First-principles data

| crystal | symmetry | case | experiment | theory | result |
|---|---|---|---|---|---|
| 2H-WTe2 | - | temperature: 300 | - | Boltzmann equation in r2SCAN+rVV10 | average κL at room temperature (BTE, r2SCAN) 18.21 W/(m·K); r2SCAN BTE phonon thermal conductivity κph in the direction of poorest heat conduction at room temperature 2.33 W/(m·K); ratio of maximum to minimum directional lattice thermal conductivity at room temperature from the Boltzmann transport equation with the r2SCAN functional 11.21; mean relative phonon linewidth at room temperature (BTE, r2SCAN) 0.33 %; off-diagonal fraction κOD/κL at room temperature (BTE, r2SCAN) 0.15 % |
| NaAl(CN2)2 | Pbcn | - | - | B3LYP | low-frequency dielectric constant 8.7 |
| GaScAs2 | Cmc21, no. 36 | - | - | r²SCAN | magnetic moment 0.00 μB per atom |
| Th2Ge2NbN7 | P-421m, no. 113 | - | - | r2SCAN with the gap of HSE06, with independent particles | film extinction coefficient at 532 nm 0.00; film RI at 532 nm 2.60 |
| zinc blende BeTe | - | - | - | HSE06 with spin-orbit coupling where it matters, over all directions | CBM effective mass 0.37 m_0 |
| ZnCdS2(010) slab | Pna21, no. 33 | - | - | r2SCAN+rVV10 | γ_surf 0.59 J/m² |
| monoclinic VLiO3 | C2/c, no. 15 | - | density = 3.005 g/cm³ (single crystal, Archimedes) | r²SCAN | mass density 3.03 g/cm^3; E_hull (compound itself excluded from the hull) -4 meV/atom; cohesive energy per atom 5.48 eV per atom |
| MgSi2H2Br2 | R-3m, no. 166 | - | - | r2SCAN+rVV10 | bulk modulus B0 22 GPa |
| NdLuF6 | P321 | - | - | r²SCAN | mass density 7.52 g/cm^3; E_hull (compound itself excluded from the hull) 33 meV/atom |
| NaLiGa6Sn2P8 | P3m1 | temperature: 300 | - | Boltzmann equation in r2SCAN+rVV10 | average κL at room temperature (BTE, r2SCAN) 10.72 W/(m·K); smallest principal value of the lattice thermal conductivity tensor at room temperature from r²SCAN with van der Waals interactions 1.85 W/(m·K); lattice thermal conductivity anisotropy κ_max/κ_min at room temperature (dispersion-corrected r2SCAN) 8.2; mean phonon Γ/ω (r2SCAN+vdW, 300 K) 1.4 %; off-diagonal fraction κOD/κL at room temperature (BTE, r2SCAN) 1.12 % |
| marcasite-type RuP2 | Pnnm | - | - | strained cells' stresses (r2SCAN) | longitudinal modulus M passed to AMSET 404 GPa |
| MgLi3S8 | R-3, no. 148 | wavelength: 633, thickness: 10 | - | r²SCAN | smallest eigenvalue of the plasma frequency tensor 1.40 eV; second-largest principal plasma energy ħω_p as a fraction of the largest 1; optical transmission window width above the lowest-energy plasmon 1.05 eV; reflectance R at λ = 633 nm 7 %; −ε1/ε2 at 633 nm 0.00; perceptual lightness L* 41 |
| Li2AuSn | F-43m | - | - | r²SCAN | optical transmission window width above the lowest-energy plasmon 0.18 eV; photon-energy span of the hyperbolic band 0.00 eV; chroma √(a*² + b*²) 51; perceptual lightness L* 67; CIELAB red–green component 49; b* 14 |
| V2SrO4 | C2221, no. 20 | - | - | r2SCAN+U | magnetic moment 0.00 μB per atom |
| K3Se3Cl | Amm2 | - | - | r2SCAN+rVV10 | bulk modulus B0 19 GPa |
| Sr4Re6O19 | P-3m1 | - | - | r²SCAN | V/N 14.3 Å³/atom |
| PtCu2Y2SrBa2O10 | C2/m, no. 12 | - | - | Boltzmann equation in r2SCAN+U | proportion of κ_lat due to intermode phonon tunnelling at room temperature (Boltzmann transport, r²SCAN+U) 10.29 %; r2SCAN+U BTE mode-averaged phonon linewidth normalized by frequency at room temperature 2.02 % |
| PbSnS2 | P21/m | - | - | r2SCAN+rVV10 | E_f -0.59 eV per atom |
| W2VTiC4 | P-3m1, no. 164 | - | - | r²SCAN | E_f -0.42 eV per atom |
| Co3Mn(150) slab | Cmmm, no. 65 | - | - | r²SCAN | γ_surf 2.64 J/m² |
| SnSiAs2 | P2/m, no. 10 | - | - | r²SCAN | magnetic moment 0.00 μB per atom |
| VMg3O4 | Pm-3m, no. 221 | temperature: 300 | - | HSE06 | four-phonon scattering rate normalized to the total rate for heat-carrying phonons at room temperature (BTE at the HSE06 level) 7.7 %; mean free path above which phonons carry half of the heat at room temperature (Boltzmann transport, HSE06) 96.1 nm; HSE06 isotope effect P = κ_pure/κ_nat − 1 on the lattice thermal conductivity at room temperature 4.5 % |
| Si13C12N | R3, no. 146 | - | - | r²SCAN | shear elastic modulus 186 GPa; E 439 GPa |
| SrGa6 | P4/mmm | - | - | r²SCAN | V/N 23.5 Å³/atom |
| VMg3S4(100) slab | I4/mmm, no. 139 | - | - | r2SCAN+rVV10 | γ_surf 0.70 J/m² |
| VHfO3 | R3c, no. 161 | - | - | r2SCAN+U | bulk modulus B0 182 GPa |
| TiSc5B8O2(101) slab | P2/m, no. 10 | - | - | r²SCAN | γ_surf 2.20 J/m² |
| Ni3O4 | Cmmm, no. 65 | - | - | r2SCAN+U | calculated minimum direct band gap 1.43 eV |
| IrSiSe | P21/c, no. 14 | - | - | DD-r2SCANH with spin-orbit coupling | calculated bandgap 1.50 eV |
| K6Ta3Nb3O24B4 | Pmc21, no. 26 | - | - | r²SCAN | V/N 13.2 Å³/atom |
| Al3Be4Si5C7N3 | R3m, no. 160 | - | - | r2SCAN+rVV10 | V/N 9.4 Å³/atom |
| Al2NaKSb8 | Pmn21, no. 31 | - | - | r2SCAN+rVV10 | magnetic moment 0.00 μB per atom |